Computed values

r2SCAN gives an interface-adjacent H interstitial in the SiO2/GaN(1-100) heterostructure (5.7 Å into the GaN from interface 1, bonded to 1 Ga + 1 N at charge +1, bonded to 3 Ga at charge -1) (remark: one site in one model; one charge is only metastable; the H stays a proton, with its electrons on the stack's own atoms; the same calculation in HSE06 missed its lab check) a transition level above valence band of GaN (+1/0) of 2.69 eV. HSE06 gives an interface-adjacent H interstitial in the Al2O3/GaN(0001) heterostructure (a-Al2O3 on Ga-face GaN(0001), interface 1, 5.1 Å into the a-Al2O3, 1 O neighbours for q = +1, 1 Al for q = -1) (remark: one site in one model; a metastable level; the H stays a proton, with its electrons on the stack's own atoms; this method missed its lab check) a transition level above valence band of GaN (0/-1) of 1.24 eV, a transition level below conduction band of GaN (0/-1) of 1.97 eV, a transition level above valence band of amorphous Al2O3 (0/-1) of 2.20 eV and a transition level below conduction band of amorphous Al2O3 (0/-1) of 3.24 eV. HSE06 predicts that a gallium dangling bond back-bonded to three nitrogen atoms near the interface of Si3N4 on polar GaN faces (0.6 Å into the GaN from its (0001) gallium-face interface with Si3N4 (interface 1)) (remark: one site in one model; a metastable level; the defect moves or rebonds away from this site; this method failed its lab check on Si and SiC) has a transition level above valence band of GaN (0/-1) of 2.22 eV, a transition level below conduction band of GaN (0/-1) of 0.99 eV, a transition level above valence band of amorphous Si3N4 (0/-1) of 1.69 eV and a transition level below conduction band of amorphous Si3N4 (0/-1) of 2.76 eV. r2SCAN gives a vacant N site close to the coherent, pseudomorphic Al0.25Ga0.75N/GaN(0001) interface (d = 6.1 Å into Al0.25Ga0.75N from interface 1, (0001) Ga-face of GaN abutting Al0.25Ga0.75N, NN: 1 Al + 3 Ga) (remark: one site in one model; one charge is only metastable; the same calculation in HSE06 missed its lab check) a transition level above valence band of GaN (+3/+2) of -0.06 eV, a transition level above valence band of GaN (+3/+1) of -0.07 eV, a transition level above valence band of GaN (+2/+1) of -0.08 eV, a transition level above valence band of GaN (+1/0) of 2.49 eV and a transition level above valence band of GaN (0/-1) of 2.76 eV.